1. Sn3P2Se6 in P-3: DFT-HSE06 (remark: doubtful: it includes the strain energy of another functional's geometry) formation energy from the elements -0.20 eV/atom
2. Mn4ZnGaC2 in P-6m2, No. 187: BEEF-vdW formation energy from the elements -0.14 eV/atom
3. Cd7BeSeTe7 in R3m: DFT-r2SCAN formation energy from the elements -0.53 eV/atom
4. CsRbCd2SbAs in Amm2, No. 38: SOGGA11 (remark: doubtful: it includes the strain energy of another functional's geometry) formation energy from the elements -0.27 eV/atom
5. SrRh2Se6 in P-31m, No. 162: DFT-PBEsol formation energy from the elements -0.57 eV/atom
6. Na2BrI in P4/mmm, No. 123: DFT-r2SCAN formation energy from the elements -1.73 eV/atom
7. TaNb2W3Al2 in C2, No. 5: PET-OMat-S (machine-learned potential) formation energy from the elements -0.10 eV/atom
8. CaMg2Ge2 in I4/mmm, No. 139: DFT-HSE06 (remark: doubtful: it includes the strain energy of another functional's geometry) formation energy from the elements -0.43 eV/atom
9. WHf3S4Se4 in Cc: PET-MAD-S 1.6 (machine-learned potential) formation energy from the elements -1.31 eV/atom
10. Fe14AlGa in Cmmm, No. 65: DFT-r2SCAN formation energy from the elements -0.06 eV/atom
11. Mg2Gd3In in Cmmm, No. 65: PET-OMat-S (machine-learned potential) formation energy from the elements -0.26 eV/atom
12. Ti3NbRu2 in P4/mmm, No. 123: DFT-PBEsol formation energy from the elements -0.50 eV/atom
13. TiO2 (titanium dioxide) in P6_3/mmc, No. 194: DFT-r2SCAN formation energy from the elements -3.22 eV/atom; vs experimental value: TiO2 (rutile, P42/mnm): formation enthalpy -945 kJ/mol (298.15 K)
14. Zn2GaAl in C2/m, No. 12: DFT-HSE06 (remark: doubtful: it relaxed to a cell whose proportions differ from the given one's by over 8%) formation energy from the elements 0.04 eV/atom
15. Ta2MoWCo8 in P-4m2, No. 115: DFT-r2SCAN (remark: doubtful: a missing or small moment may come from starting with too little spin, or none) formation energy from the elements 0.08 eV/atom
16. NiPtSe2 in Pnnm, No. 58: DFT-HSE06 (remark: doubtful: it includes the strain energy of another functional's geometry) formation energy from the elements -0.17 eV/atom